Calculated properties

1. β-Si3N4(0001) covered with NH2 (6.0 nm⁻²) and NH (6.0 nm⁻²), gain peak (mostly the rock of CH3 bonded to N) in the infrared difference spectrum (after less before, reacting groups only, field normal to the surface, 20 cm-1 line width) of the step N-H* + SiMe3(NMe2) → N-SiMe2(NMe2)* + CH4, A_cell = 1.5 nm²: r2SCAN+rVV10 (remark: such values missed their lab check in r2SCAN+rVV10; the product may have lower forms) harmonic frequency 1288 cm^-1
2. bare Si(100), with buckled dimers (p(2×2)), band of the N-C stretch of CH3 bonded to N (mixed with the rock of CH3 bonded to N; N-C stretch of CH2 bonded to C and N; the higher in wavenumber of 2 such; one mode per cell) at the reacting site after the step Hf(NEtMe)4 → Hf(NEtMe)3* + NEtMe*, 1.2 nm² cell: rev-vdW-DF2 (remark: the product may have lower forms) harmonic frequency 1144 cm^-1
3. OH-terminated amorphous SiO2 (4.1 OH nm⁻²), band of the antisymmetric Mo-O stretch of O bonded to Mo and Si (mixed with the Si-O stretch of OH bonded to Si; one mode per cell) at the reacting site after the step O-H* + O-MoCl4* → (O)2MoCl3* + HCl (earlier: MoCl5 binds at O-H and loses Cl as HCl), A_cell = 1.5 nm²: rev-vdW-DF2 (remark: such values missed their lab check in r2SCAN+rVV10; one small patch, and a learned potential made the glass; the product may have lower forms) harmonic frequency 937 cm^-1
4. AlN(10-10) passivated with one NH2 group on every outermost Al and one H atom on every outermost N, band of the umbrella of CH3 bonded to C (mixed with the wag of CH2 bonded to C and N; 4 modes per cell) at the reacting site after the step N-H* + Hf(NEtMe)4 → N-Hf(NEtMe)3* + HNEtMe, A_cell = 0.9 nm²: rev-vdW-DF2 (remark: the product may have lower forms) intensity-weighted band centre (harmonic) 1347 cm^-1
5. alpha-aluminum(III) oxide, interstitial H complexed with N replacing O, charge 0, C1 symmetry, local vibrational mode: the highest of 3, mainly a stretch of N-H: PBEsol at r2SCAN's lattice harmonic vibrational frequency 3220 cm^-1
6. hydroxylated monoclinic HfO2(-111), with 2.3 terminal OH and 2.3 bridging OH per nm², band of the bend of OH bonded to two Hf (mixed with the antisymmetric Hf-O stretch of O bonded to three Hf; the 3rd highest in wavenumber of 5 such; one mode per cell) at the reacting site after the step O-HfCl3* + H2O → O-HfCl2(OH)* + HCl (earlier: HfCl4 binds at O-H and loses Cl as HCl), 1.3 nm² cell: r2SCAN+rVV10 (remark: such values missed their lab check in r2SCAN+rVV10; the product may have lower forms) harmonic frequency 674 cm^-1, harmonic band position after H → D exchange 525 cm^-1
7. zinc-blende gallium monoarsenide, interstitial H complexed with C replacing As, charge 0, C3v symmetry, local vibrational mode: the highest of 4, mainly a stretch of C-H: PBEsol at r2SCAN's lattice harmonic vibrational frequency (64-site supercell, single k-point) 2780 cm^-1
8. gaseous YCl3⁻, doublet, anion of: yttrium trichloride: ωB97X-D3(BJ) harmonic frequency ω_1 (of 6 modes, lowest first) 59 cm^-1, harmonic frequency ω_2 (of 6 modes, lowest first) 74 cm^-1, harmonic frequency ω_3 (of 6 modes, lowest first) 76 cm^-1, harmonic frequency ω_4 (of 6 modes, lowest first) 294 cm^-1, harmonic frequency ω_5 (of 6 modes, lowest first) 327 cm^-1, harmonic frequency ω_6 (of 6 modes, lowest first) 328 cm^-1
9. H-terminated Ge(111), loss peak (mostly the Ge-H stretch of GeH bonded to three Ge) in the infrared difference spectrum (after less before, reacting groups only, field normal to the surface, 20 cm-1 line width) of the step GeH3(g) + H* → GeH4(g) (at a surface Ge atom), A_cell = 1.2 nm²: r2SCAN+rVV10 (remark: the product may have lower forms) harmonic frequency 2044 cm^-1
10. rhombohedral LaAlO3 (R-3c), vacancy of O next to interstitial H, charge +1, C2 symmetry, local vibrational mode: the 3rd highest of 3: DFT (r2SCAN) (remark: the H fills the vacancy) harmonic vibrational frequency 961 cm^-1, harmonic vibrational frequency (80-site supercell, single k-point) 963 cm^-1
11. gaseous NbI3⁺, doublet, cation of: niobium triiodide: ωB97X-D3(BJ) harmonic frequency ω_2 (of 6 modes, lowest first) 50 cm^-1, harmonic frequency ω_3 (of 6 modes, lowest first) 51 cm^-1, harmonic frequency ω_4 (of 6 modes, lowest first) 203 cm^-1, harmonic frequency ω_5 (of 6 modes, lowest first) 344 cm^-1, harmonic frequency ω_6 (of 6 modes, lowest first) 344 cm^-1
12. 4H-carborundum, C self-interstitial, 4H polytype, charge -2, C1 symmetry, local vibrational mode: the 2nd highest of 2: RPBE at r2SCAN's lattice harmonic vibrational frequency 1015 cm^-1